First-principles data

- Cs2CaCl2I2 in I4/mmm, (100) surface, 5.4 Å film: PBEsol+D3(BJ) surface energy 0.36 J/m²
- YAuO2 in P63/mmc, (10-10) surface, 6.1 Å film: PBEsol surface energy 0.71 J/m²
- ScHf5C6 in C2/m, (010) surface, 4.9 Å film: PBEsol surface energy 3.98 J/m²
- Ba2GaSe in Cmcm, (100) surface, 9.4 Å film: SG4 (remark: doubtful: it includes the strain energy of another functional's geometry) surface energy 0.60 J/m²
- In5Te2Se2S (11-20) in R3m, 8.3 Å thick film: SG4 (remark: doubtful: it includes the strain energy of another functional's geometry) surface energy 0.28 J/m²
- RuAsTe in P21/c, (001) surface, 8.8 Å film: LDA (remark: doubtful: it includes the strain energy of another functional's geometry) surface energy 1.28 J/m²
- BiNbO4 (010) in C2/c, 5.6 Å thick film: PBEsol surface energy 0.88 J/m²
- Al4N2PAs (11-20) in P3m1, 7.0 Å thick film: HSE06 (remark: doubtful: it includes the strain energy of another functional's geometry) surface energy 0.29 J/m²
- Mg4NbPd5 (101) in P4/mmm, 8.7 Å thick film: PBEsol surface energy 1.73 J/m²
- V5MoFe4 (110) in P4/mmm, 8.2 Å thick film: PBEsol surface energy 2.64 J/m²
- TiPd4Ni3Ge4 (001) in P-42m, 6.4 Å thick film: r2SCAN surface energy 0.87 J/m²
- Fe2P2O7 (010) in C2/m, 4.0 Å thick film: r2SCAN surface energy 0.76 J/m²
- Ag4Cu (001) in Cmcm, 8.0 Å thick film: HSE06 (remark: doubtful: it includes the strain energy of another functional's geometry) surface energy 0.88 J/m²
- CdSbO2Cl in P21/m, (010) surface, 10.0 Å film: HISS+SOC (remark: doubtful: it includes the strain energy of another functional's geometry) surface energy 0.51 J/m²
- Ba3Rh (100) in Cmcm, 10.6 Å thick film: HSE06 (remark: doubtful: it includes the strain energy of another functional's geometry) surface energy 0.46 J/m²
- La3Ga2Ge4 (110) in C2/m, 12.0 Å thick film: r2SCAN surface energy 0.76 J/m²
- Cd3Zn2S5 (100) in Imm2, 5.9 Å thick film: HSE06 surface energy 0.44 J/m²
- Hf2CN4 in P-3m1, (10-11) surface, 14.2 Å film: rMS-RPBEl (remark: doubtful: it includes the strain energy of another functional's geometry) surface energy 0.79 J/m²
- NiVO4 (001) in C2/m, 6.0 Å thick film: SevenNet-0 (machine-learned potential) surface energy 0.34 J/m²
- Ga2AlN2P (100) in Imm2, 10.2 Å thick film: r2SCAN surface energy 1.02 J/m²
- NaRhSe2 (11-20) in R-3m, 9.4 Å thick film: PET-OMat-S (machine-learned potential) surface energy 0.73 J/m²
- Y6In3O2 (101) in I4/mmm, 9.1 Å thick film: r2SCAN surface energy 1.04 J/m²
- AgCu6 (100) in Immm, 5.3 Å thick film: PBEsol surface energy 1.76 J/m²
- CaRhSiN in P4/nmm, (100) surface, 5.8 Å film: GAM (remark: doubtful: it includes the strain energy of another functional's geometry) surface energy 1.25 J/m²
- TiTa2 in I4/mmm, (110) surface, 11.6 Å film: PBEsol surface energy 2.33 J/m²
- LaRh2 (10-10) in P63/mmc, 9.3 Å thick film: r2SCAN surface energy 1.46 J/m²
- NaCuZrTe3 in Pnma, (100) surface, 7.4 Å film: r²SCAN+D3(BJ) surface energy 0.32 J/m²
- TiCu2Al4 in R3m, (11-20) surface, 5.6 Å film: HSE06 (remark: doubtful: it includes the strain energy of another functional's geometry) surface energy 1.23 J/m²
- SrSiAs2 (110) in I-42d, 10.1 Å thick film: PBEsol surface energy 0.58 J/m²
- TiTa5W6 (001) in Immm, 6.8 Å thick film: PBEsol surface energy 3.14 J/m²
- CuMnBiSe3 (010) in P21/m, 7.9 Å thick film: LDA (remark: not the ground state; doubtful: it includes the strain energy of another functional's geometry) surface energy 0.49 J/m²
- Ba3SrPt3 (11-20) in R-3, 9.3 Å thick film: r²SCAN+SOC surface energy 0.57 J/m²